Computed values

r²SCAN gives La6MoO12 [R-3, no. 148] (temperature: 300) a proportion of the phonon thermal conductivity due to interband tunnelling at 300 K in r2SCAN of 15 % and a four-phonon (4ph) share of scattering among the phonons responsible for heat transport at 300 K from the Peierls–Boltzmann equation in r2SCAN of 5 %.
GGA-PBEsol predicts that ScIrPd2H2 [I4/mmm, no. 139] has a density ρ of 11.28 g/cm³ and a DOS at E_F of 0.23 per eV per atom.
r2SCAN+rVV10 gives GeBrF7 [Amm2, no. 38] an electric field gradient V_zz at the Br site of -150.67 10²¹ V/m², a field-gradient asymmetry (V_xx − V_yy)/V_zz at the Br nucleus of 0.14, a NQR transition frequency ν(⁷⁹Br) of 564.04 MHz and a ⁷⁹Br nuclear quadrupole coupling constant of 1124.67 MHz.
r2SCAN+rVV10 gives CsCuCd2Te3 [Ama2] a magnetic moment of 0.00 μB/atom.
r2SCAN+U gives LiCo2CrO4 [Cmmm, no. 65] a density ρ of 5.37 g/cm³ and a formation energy ΔE_cp relative to the most competing phases of 8 meV per atom.
r2SCAN+D4 gives GaMoO4 [C2/m, no. 12] an atomic volume of 10.3 Å³/atom.
r²SCAN gives Ag2BaSiSe4 [I222, no. 23] a m*_DOS,e of 0.245 mₑ, an effective electron mass m_n* in the direction of lowest mass of 0.17 mₑ, a m*_e along the heaviest axis of 0.393 mₑ, a splitting between the lowest and next conduction bands at the conduction band minimum of 1.58 eV, a valence-band DOS effective mass of 0.39 mₑ and a minimum eigenvalue of the hole effective-mass tensor of 0.337 mₑ.
r2SCAN+rVV10 gives NaCaI3 [Pnma, no. 62] a formation energy from the elements of -1.66 eV atom⁻¹.
r²SCAN predicts that InO [I4/mmm, no. 139] has a magnetic moment of 0.00 μB/atom.
r2SCAN, for the best-conducting or the mean polarisation gives Mg2Sb [F-43m, no. 216] a ħω at interband Im ε = 1 (best-conducting or mean polarization) of 0.95 eV and a ħω_p of the lowest plasmon (most conductive polarisation or polarisation average) of 1.40 eV.
r2SCAN+rVV10 predicts that InGeCl3 [R3m, no. 160] has a density ρ of 3.21 g/cm³, a formation energy ΔE_cp relative to the most competing phases of 222 meV per atom and a cohesive energy E_c of 3.08 eV atom⁻¹.
r2SCAN+rVV10 with independent particles and HSE06's gap gives Sr3(BO3)2 [R-3c, no. 167] a high-frequency dielectric constant ε_∞ in the independent-particle approximation of 2.89, an Abbe number of 65.3, a variation of the optical absorption onset with polarisation of 0.37 eV and an α at λ = 589 nm of 0.00 per μm.
r²SCAN predicts that TlNbS2 [P63/mmc, no. 194] has a density ρ of 7.21 g/cm³, a cohesive energy E_c of 4.65 eV atom⁻¹ and a DOS at E_F of 0.40 per eV per atom.
r²SCAN gives PtSiS [Pmn21, no. 31] an optical permittivity ε_opt of 13.68, a minimum optical vibrational frequency of 111 cm^-1, a highest zone-centre phonon wavenumber with the longitudinal-optical (LO) correction of 504 cm^-1, a highest principal index of refraction of 3.77 and an average Pt BEC of -1.84 e.
a symmetry test for piezoelectricity predicts that K5Ti3O6F5 [P21/m, no. 11] has an unsigned longitudinal piezoelectric modulus d in the c direction of 0.0 pC/N, a highest piezoelectric coupling k² for thickness-longitudinal vibration of 0.0 %, a piezoelectric charge coefficient d_33 along the direction of its maximum of 0.0 pC/N, a piezoelectric coefficient e_33 along the direction of its maximum of 0.00 C m⁻², a max. clamped-film piezoelectric constant e31,f of 0.00 C m⁻² and a piezoelectric voltage coefficient g_33 along the direction of its maximum of 0 mV m/N.
r²SCAN predicts that Cs2ZrI6 [Fm-3m, no. 225] has a theoretical VBM–CBM gap of 2.10 eV.